Calculated properties

bare monoclinic-phase ZrO$_2$ ($\bar{1}$11) substrate, Ti atom (in I3Ti; bonded to 3 I, and to 2 O of the surface) of reacted TiI4 (split into I3Ti (on O and Zr) and I (on Zr)), coverage 0.75 per nm² by PBEsol ΔSCF on r²SCAN+rVV10 geometries (remark: not checked against measurements; other products may be lower; less sure, as electrons probably drifted into a level that the hole pulls down; less sure for a transition metal in a compound) => core-level Ti 2p3/2 binding-energy shift (relative to Ti bonded to 4 I in gaseous titanium tetraiodide) -1.04 eV
diamond cubic Si [Fd$\bar{3}$m], defect pair of a selenium substitutional and oxygen in an interstitial position, charge +1, spin 1/2, about Cs symmetry, nucleus: Si with 1 O at 1.60 Å, 2 Si at 2.32 Å and 1 Se at 2.44 Å, 4.09 Å from the atom with the most spin by HSE (remark: probably depends on the cell's size; the isotropic part lacks core polarization) => ²⁹Si HFC A$_{xx}$ (principal value of smallest magnitude) -6.92 MHz, ²⁹Si hyperfine parameter A$_2$ (principal values ordered by magnitude) -7.20 MHz, largest-magnitude principal component of A(²⁹Si) -24.5 MHz
Al at the bcc W Σ5 (310)[001] symmetric tilt GB, one solute atom per 0.79 nm² by GGA-PBEsol (remark: the same calculation in r2SCAN missed its lab check) => solute segregation energy to the lowest-energy site from a substitutional site in bulk W (negative if bound) -0.36 eV
In-Ga-O in the amorphous phase (In:Ga at. ratio 3:1), O atom (bonded to 4 In at 2.14 to 2.25 Å), defect-free, quenched sample 6 by LAK on r²SCAN geometries (remark: such values missed their lab check; a learned potential made the glass) => electric quadrupole coupling constant C_Q of the O-17 nucleus -1.86 MHz
TaCl$_5$ adsorbed on α-cristobalite SiO$_2$(101) with 4.9 F per nm², coverage 0.61 per nm², intact by r²SCAN+rVV10 => net Bader charge of the adsorbate 0.03 e, adsorption-induced vacuum level shift -0.03 eV
adsorbate-free Pd (111) facet, C atom (in CO; bonded to O, and to 3 Pd of the surface) of reacted W(CO)6 (split into C5O5W (on Pd) and CO (on Pd)), coverage 0.95 per nm² by r²SCAN+rVV10 (remark: other products may be lower) => C–O bond length 1.17 Å, C–Pd bond length to the surface 2.05 Å, Δz above the uppermost heavy atom of the adsorbate-free surface 1.4 Å
hydroxylated monoclinic HfO2(-111), with 2.3 terminal OH and 2.3 bridging OH per nm², O atom (bonded to C, and to Hf of the surface; one of 2 alike) of intact adsorbed Cr(CO)6, coverage 0.76 per nm² by r²SCAN+rVV10 (remark: a bond of the surface opens) => O–C bond length 1.17 Å, O–Hf bond length to the surface 2.58 Å, Δz above the uppermost heavy atom of the adsorbate-free surface 0.6 Å
amorphous GeS2, reaction Ge-S + H2S → Ge-SH + H-S of one molecule with one Ge-S bond, at one 2.42 Å bond picked for a low product, with the attacked Ge bonded to 2 S, and the leaving S to 2 Ge at an angle of 89° to the bond, in the product by r²SCAN+rVV10 (remark: a learned potential made the glass; other bonds change too; the search may have missed a lower form) => distance between the attacked Ge and the leaving S 5.40 Å, Ge···S separation of the attacked centre and the guest molecule's S 2.29 Å, separation of the migrating hydrogen from the molecule-derived sulfur 4.60 Å, distance of the transferred hydrogen atom from the leaving sulfur atom 1.36 Å
cubic diamond (C), aluminum–vacancy pair, charge -1, spin 1, about D3d symmetry, nucleus: C with 4 C at 1.54 to 1.55 Å, 2.46 Å from the atom with the most spin, mean of 6 alike by HSE => principal ¹³C hyperfine coupling constant of smallest magnitude 3.91 MHz, ¹³C hyperfine principal value A$_2$ (intermediate in magnitude) 3.94 MHz, largest-magnitude principal value of the ¹³C hyperfine tensor 7.20 MHz, core contribution to A$_{iso}$(¹³C) -1.04 MHz
MgZnO$_2$ (Pmc2₁) with 3.12% Mo on the Mg site, 6.6×10²⁰ Mo atoms/cm³, ordered alloy, periodic array of neutral dopants, at the undoped r2SCAN lattice, site symmetry 1 by r²SCAN (remark: not checked against measurements; another form is close in energy, and other methods may prefer it) => shift of the Fermi level relative to the conduction band edge due to spin-orbit coupling (rigid-band undoped host, same electron count) 0.000 eV
Mo(110), with half a layer of O in threefold hollows (2×1), one impact of a neutral 15 eV Ar atom, incident along the normal, on a line that passes 0.97 Å from Mo 0.1 Å below the top and 1.70 Å from Mo at the top, slab at 0 K, depths below the host's highest atom, negative above it by r²SCAN molecular dynamics (remark: one trajectory, not a mean) => depth of the incident particle at 52.7 fs -1.25 Å, depth of the incident particle at 67.5 fs -1.76 Å, depth of the incident particle at 81 fs -2.34 Å, depth of the incident particle at 94.1 fs -2.93 Å, depth of the incident particle at 107 fs -3.52 Å, depth of the incident particle at 119.9 fs -4.10 Å
cleavage of SiH$_4$* into SiH$_3$* + H* on a tetragonal MoSi$_2$(112) slab terminated by Si and pre-covered by 1.8 C$_6$H$_6$ per nm², 1.65 nm² cell by rev-vdW-DF2 (remark: this method missed its lab check on clean surfaces' barriers; an adsorbed state may be short-lived) => reverse activation energy relative to the separately adsorbed products 1.11 eV
the reaction Si(CH3)3(OC(CH3)(CHC(CH3)(O)))* → Si(CH3)2(OC(CH3)(CHC(CH3)(O)))* + CH3* on Co(0001) by rev-vdW-DF2 (remark: DFT didn't follow the whole path) => d(Si–C) at the transition state for the bond being cleaved 2.05 Å, absolute value of the transition-state imaginary frequency, frozen slab 168 cm-1, net charge on the adsorbate at the saddle point (Bader partitioning) -0.84 e, zero-point energy contribution to the forward activation barrier -0.06 eV
cubic TiC [Fm$\bar{3}$m], vacancy-mediated migration of iron, on C's site, paired with a vacancy of C by RPBE on r²SCAN geometries => Fe magnetic moment in the lowest-energy configuration 0.84 Bohr magnetons
non-crystalline In–Ga–Zn oxide with [In]:[Ga]:[Zn] = 3:1:2, In atom (bonded to 6 O; 3.77 Å from the defect) at an O vacancy holding one H (charge -1; as H on metal; the missing O was bonded to 1 In and 2 Zn; nearest metals Zn at 1.8 Å, Zn at 2.0 Å, In at 2.1 Å, In at 3.3 Å and Ga at 3.4 Å) by r²SCAN (remark: such values missed their lab check, which had only other elements; a learned potential made the glass; it may ionize in a larger cell; metals trap two of the electrons, and in HSE06 such forms are almost never as stable as charge +1) => C_Q (e²qQ/h) of ¹¹⁵In 224 MHz, quadrupolar asymmetry parameter η$_Q$ 0.58
VAl3 [I4/mmm], cleavage on the (101) plane, D022 structure, cut between atomic planes 0.85 Å apart, with Al outermost on both sides by r²SCAN (remark: not checked against measurements; r2SCAN probably overstates the clean faces' magnetism) => ideal work of separation to form two surfaces relaxed with (1×1) periodicity 4.22 J/m^2, unrelaxed cleavage energy (total for both faces) 4.29 J/m^2, maximum traction under rigid separation 27.5 GPa, opening displacement at peak traction 0.6 Å, ideal work of separation per severed bond (no relaxation) 0.45 eV
HfZrO$_4$ [Pc], defect pair of an aluminum-on-zirconium substitution and a tungsten-on-hafnium substitution, an ordered alloy, in its lowest form at each charge by HSE (remark: not checked against measurements) => relaxation volume (charge state -1, electron reservoir at the VBM) -4.8 Å3, trace of the relaxation volume tensor for q = -1, E$_F$ at the CBM -6.6 Å3
a Ga dangling bond (backed by two As and one O) with Si in place of the Ga near the interface of Al2O3 on Ga-terminated GaAs(001), 0.5 Å into the GaAs from interface 2, the lower cation-terminated (001) face of GaAs against Al2O3 by HSE (remark: one site in one model) => net spin polarization N↑ − N↓ in charge state +1 1 Bohr magnetons, shortest interatomic distance from the Si atom to a bonded neighbour, O, charge state +1 1.659 Å, IAO charge of the Si atom, charge state +1 0.67 e, largest Hirshfeld-projected spin on any one atom, an Si atom, charge state +1 0.51 Bohr magnetons
hydroxylated α-Al$_2$O$_3$ (0001) facet with bridge-bonded OH at a surface concentration of 15.3/nm², C atom (in a molecule with no bond to the surface; bonded to O and Ru; one of 3 alike) of intact adsorbed tricarbonyl(2,3-dimethylbutadiene)ruthenium, coverage 0.73 per nm² by PBEsol ΔSCF on r²SCAN+rVV10 geometries (remark: not checked against measurements) => core-level C 1s binding-energy shift (relative to C bonded to O and Ru in gaseous Ru(dmbd)(CO)3) -1.27 eV
β-ZrF4(100) with one added ZrF4 unit, reaction Zr* + 4 F* + 4 Ga(NMe2)3(g) → Zr(NMe2)4(g) + 4 GaF(NMe2)2(g) at the added Zr atom (originally bonded to 6 F), 1.54 nm² cell by r²SCAN+rVV10 (remark: this method missed its lab check on which materials etch) => overall reaction energy per removed atom 4.01 eV
CoAl [Pm-3m], interstitial P, another low site, P next to 3 Co and 2 Al, host Co displaced off the lattice sites, 1.03 Å from the nearest ideal Co site by r²SCAN+rVV10 on rescaled r²SCAN geometries (remark: not checked against measurements; run without spin, though r2SCAN would give the crystal moments; the small cell strains the interstitial, raising its energy) => E − E$_{ref}$ (no ZPE, ref. = most stable site in r2SCAN, with P adjacent to 4 Co + 4 Al) 0.11 eV
wurtzite AlN, defect pair of a zirconium-on-aluminum substitution and an aluminum vacancy, charge +1, spin 3/2, about Cs symmetry, nucleus: Zr with 5 N at 1.96 to 2.93 Å, part of the defect, 4.45 Å from the atom with the most spin by HSE (remark: the ground state is unsure; the isotropic part lacks core polarization) => b(⁹¹Zr) (axial hf coupling, A∥ = a + 2b) -0.29 MHz
the gas-phase ion-pair formation e⁻ + LaCl2(NiPr2) → LaCl2⁻ + NiPr2⁺ (rearranged) + e⁻ by PBE0-D3(BJ)//ωB97X-D3(BJ) (remark: not checked against measurements) => reaction threshold energy from thermochemistry at 0 K 7.18 eV
β-Si3N4(0001) with 6.0 NH2 and 6.0 NH per nm², band of the Si-N stretch of NH2 bonded to Si (mixed with the motion of the slab's own bonds; 7 modes per cell) at the reacting site before the step N-H* + MoF6 → N-MoF5* + HF, 1.5 nm² cell by rev-vdW-DF2 (remark: other bonds also changed, which the equation doesn't show) => average bond length for the stretching mode 1.741 Å
hexagonal Re [P6$_3$/mmc], free-standing [0001] nanowire (d = 1.25 nm), 37 atoms per repeat, 300 K, current along the wire by RPBE on rescaled r²SCAN geometries (remark: not checked against measurements) => ballistic conductance 11.7 G₀, ballistic electrical conductance divided by cross-section area 0.734 ×10¹⁵ S/m², ballistic conductance per unit area relative to bulk 0.492, bulk-normalized conductivity (CRTA, same τ as bulk) 0.273
CdI2-type HfS$_2$, potassium-on-hafnium substitution by HSE => (+1/-1) transition level above the valence band 0.74 eV, (+1/-1) transition level below the conduction band 1.13 eV
adsorbed-state dissociation Ru(CH$_3$NC(CH$_3$)NCH$_2$)* → Ru* + CH$_3$NC(CH$_3$)NCH$_2$* on RuAl(110) terminated by both Al and Ru by optB88-vdW//rev-vdW-DF2 (remark: this method puts whole depositions too far uphill) => reaction energy with each species adsorbed separately 0.10 eV
cleavage of the Ge–Si bond by aqueous NH$_2$O⁻ in the GeH$_2$(OH)-SiH$_3$ cluster model of SiGe, 3 further explicit waters, etchant at 1 mol/L, associative path by LC-ωPBE-D3(BJ)/SMD//B3LYP-D4 (remark: this method missed its lab check) => ΔG$_{PC}$ relative to isolated reactants (T = 25 °C) -3.2 kJ/mol
beta-Ga2O3 [C2/m], C on O's site next to Cl on O's site, charge 0, spin 1/2, on the O site with 3 Ga at a mean 1.91 Å and the O site with 4 Ga at a mean 2.01 Å, about Cs symmetry, nucleus: O with 4 Ga at 1.86 to 2.14 Å, 2.79 Å from the atom with the most spin, mean of 2 alike by DD-PBE0 on HSE06 geometries (remark: this charge is never the stable one) => isotropic part of the ¹⁷O hyperfine tensor -15.0 MHz, ¹⁷O anisotropic hfi parameter (A∥ − a)/2 -5.66 MHz, e²qQ/h for ¹⁷O -2.93 MHz, atomic spin population (Voronoi partitioning) 0.030 electrons
aqueous reaction with reactants HCl and GeF$_2$(OH)(OSiH$_3$) and products SiH$_3$(OH) and GeF$_2$Cl(OH), undissociated molecules at 1 mol/L in pure water, no explicit solvent by PBE0-D3(BJ)/SMD//B3LYP-D4 (remark: checked against only a few measurements) => change in Gibbs energy on reaction at 25 °C -26.3 kJ/mol
second transition state in the aqueous cleavage of the Si-O bond of Si(OSiH3)(OH)2-OH (a cluster model of SiO2) by OH⁻, 3 further explicit waters, etchant at 1 mol/L, associative path; at this point: Si-O breaks and H transfer by B3LYP-D4/C-PCM => silicon–oxygen separation along the bond to the leaving group 2.357 Å, unsigned wavenumber of the imaginary mode 197 cm-1
A-La$_2$O$_3$, defect pair of a silicon-on-lanthanum substitution and a lanthanum vacancy, charge -1, spin 1/2, about C1 symmetry, nucleus: La with 7 O at 2.36 to 2.88 Å, 4.56 Å from the atom with the most spin by HSE (remark: this charge is never the stable one; the isotropic part lacks core polarization) => ¹³⁹La Fermi contact hyperfine coupling 23.9 MHz, lanthanum-139 axial hyperfine parameter b (with A∥ = a + 2b) 5.41 MHz